Computed values

At the PBEsol ΔSCF on r2SCAN+rVV10 geometries level, a C atom (in C16H41N4Ta; bonded to 2 H, N and C; one of 6 alike) of reacted Ta(NtBu)(NEt2)3 (turned into C16H41N4Ta (with H2 from the slab, on O)) on amorphous Al$_{2}$O$_{3}$ surface at a coverage of 7.2 OH per nm² (areal coverage of 0.45 per square nanometer) (remark: not checked against measurements; one small patch, and a learned potential made the glass; the surface is metastable, as it has a lower form; other products may be lower) shows a core-level C 1s binding-energy shift (relative to C bonded to 2 H, N and C in gaseous Ta(NtBu)(NEt2)3, a mean over 6 such atoms) of -0.07 eV.

According to RPBE ΔSCF on r2SCAN+rVV10 geometries, a C atom (bonded to 2 H, N and C; C-N 1.47 Å, C-C 1.52 Å) of intact adsorbed SiH3(NEt2) on O-covered Ir(111) (0.25 ML, fcc sites, 2×2) (areal coverage of 0.98 per square nanometer) (remark: not checked against measurements; at best metastable, as a reacted form is lower) has a core-level C 1s binding-energy shift (relative to C bonded to 2 H, N and C in gaseous SiH3(NEt2), after adding the adsorbate-free surface's work function) of -0.14 eV.

At the PBEsol ΔSCF on r2SCAN+rVV10 geometries level, a C atom (in C4H10Al; bonded to 3 H and C; one of 2 alike) of reacted AlEt3 (split into C4H10AlF (with F from the slab, on F) and C2H5 (on Si)) on Si(100)-(2×1) with the dangling bond of every dimer atom saturated by one F (areal coverage of 0.85 per square nanometer) (remark: not checked against measurements; other products may be lower) shows a core-level C 1s binding-energy shift (relative to C bonded to 3 H and C in gaseous AlEt3) of -0.30 eV.

At the r2SCAN ΔSCF on r2SCAN+rVV10 geometries level, a C atom (bonded to 3 H and N; C-N 1.49 Å) of intact adsorbed HNMe2 on AlN(0001) with 3/4 ML of F (1 ML = one per top-layer Al atom) (areal coverage of 1.00 per square nanometer) (remark: not checked against measurements; the slab has an unscreened polarization field; a bond of the surface opens) shows a core-level C 1s binding-energy shift (relative to C bonded to 3 H and N in gaseous HNMe2) of 0.30 eV, an initial-state part of the C 1s shift (relative to C bonded to 3 H and N in gaseous HNMe2) of 1.88 eV and a final-state (screening) part of the C 1s shift (relative to C bonded to 3 H and N in gaseous HNMe2) of -1.58 eV.